First-principles data

We ran r2SCAN+rVV10 on a gain peak (mostly the O-H stretch of weakly hydrogen-bonded OH bonded to Si; the 3rd highest in wavenumber of 3 such) in the infrared difference spectrum (after less before, reacting groups only, field normal to the surface, 20 cm-1 line width) of the step Zr-O-H* + HfCl4 → Zr-O-HfCl3* + HCl (earlier: ZrCl4 binds at O-H and loses Cl as HCl, then H2O replaces the grafted group's Cl with OH, releasing HCl (three times)) on OH-terminated α-cristobalite SiO2(101) with 4.9 single Si-OH groups per nm² (lateral cell size 1.6 nm²) (remark: such values missed their lab check in r2SCAN+rVV10; the product may have lower forms) and found that its harmonic wavenumber is 3636 cm-1. When a P(Se) center in sphalerite ZnSe (q = -1, defect density 1×10²⁰ cm⁻³, RTA at 300 K, without phonon-carrier scattering) is calculated with HSE06 (partly with r2SCAN force constants) + T-matrix and Boltzmann transport (remark: the same calculation in r2SCAN missed its lab check on dopants that give free carriers; the defect's scattering is probably a little low), the phonon frequency (below which 50% of the heat is carried) is 1.4 THz and the phonon mean free path (below which 50% of the heat is carried) is 110 nm. We ran r2SCAN with semicore states on a Zn atom (bonded to 4 O at 1.93 to 2.00 Å) in amorphous InGaZnO_x (In/Ga/Zn molar ratio 2/1/3) (melt-quench model no. 6, without defects) (remark: such values missed their lab check; a learned potential made the glass) and found that its quadrupole coupling C_Q of ⁶⁷Zn is -19.8 MHz. We ran ωB97M-V//ωB97X-D3(BJ) on gaseous NbF4(OiPr) (name: tetrafluoro(isopropoxo)niobium) and found that its O 2p share of the orbital emptied by vertical ionization is 40 %, its C 2p share of the orbital emptied by vertical ionization is 27 %, its H 1s share of the orbital emptied by vertical ionization is 19 %, its F 2p share of the orbital emptied by vertical ionization is 8 % and its root-mean-square radius of the orbital emptied by vertical ionization is 1.8 Å. We ran ωB97M-V/SMD//B3LYP-D4 with no outer waters on aqueous [Co(C2H3N3)2(H2O)4]³⁺ (octahedral, singlet, ligand bound by 2 ring N, protonated at ring N ×2; ligand, in any protonation state: 1,2,4-triazole) and found that its intrinsic atomic orbital charge on Co is 1.43 e, its mean intrinsic atomic orbital charge per 1,2,4-triazole ligand is 0.39 e, its mean intrinsic atomic orbital charge per water ligand is 0.20 e and its intrinsic atomic orbital charge on the most positive H is 0.454 e. When Mo(acac)2* → Mo(acac)* + acac* on Mo(111) (acac: acetylacetonate) is calculated with r2SCAN+rVV10//rev-vdW-DF2 (remark: this method puts whole depositions too far uphill), the reaction energy (each species adsorbed separately) is -0.22 eV. We ran r²SCAN on HfN [Fm-3m] (fully relaxed (111)[11-2] shear deformation) (remark: not checked against measurements; approximate; only a few wavevectors were tested) and found that its true stress at the first instability (by a soft phonon) is 37.3 GPa and its engineering shear strain at the first instability is 24.6 %. When a vacancy of S next to a vacancy of S in zinc-blende ZnS [F-43m] (charge -2, atom: S with 4 Zn at 2.30 to 2.86 Å, 3.6 Å from the defect) is calculated with HSE06 ΔSCF on r2SCAN geometries (remark: such values missed their lab check, which had only other elements), the core-level S 2p binding-energy shift (relative to the perfect crystal) is -1.11 eV. When the recoil ejection of GaCl from the surface of initially bare GaAs(110), then modified (added Cl: 5.9 per nm²) (kick along the outward normal to the group GaCl as a whole, which has 2 Ga-As and 1 Ga-Cl bonds to the surface and whose Ga lies 1.95 Å below the highest atom, 1.35 nm² cell at 0 K) is calculated with RPBE on r2SCAN geometries (remark: not checked against measurements), the frozen-atom removal energy (to take neutral GaCl far away with every atom frozen) is 2.34 eV. When CH3C(CH3)NCH adsorbed on the (010) surface of NiSi with mixed Ni/Si termination (lattice parameters b < a < c) is calculated with rev-vdW-DF2, the net Bader charge on the adsorbate is -1.71 e, the work function change on adsorption (one adsorbate per 1.16 nm²) is -0.62 eV and the highest harmonic wavenumber of the adsorbate is 3017 cm-1. We ran DD-r2SCAN on La on Hf's site next to interstitial Cu in monoclinic HfO2 [P21/c] (net spin 0 μB at charge 0 and 1 μB at charge -1, in a metastable form at charge 0) (remark: one charge is never the lowest (negative U); from an extrapolated curve; such barriers missed their lab check, and real ones can be far lower) and found that its classical capture barrier from the configuration-coordinate curves (electron capture at charge 0) is 0.01 eV and its Marcus capture barrier (electron capture at charge 0) is 0.02 eV. We ran r²SCAN on gadolinium and silicon co-doped monoclinic HfO2 (P21/c) on 12.5% and 6.25% of cation sites respectively, with 3.12% of O sites vacant for charge compensation (fully relaxed, single Hf26Gd4Si2O62 SQS) (remark: not checked against measurements; the polar phase is strongly distorted) and found that its energy relative to the polar Pca21 phase is -14.5 meV per formula unit.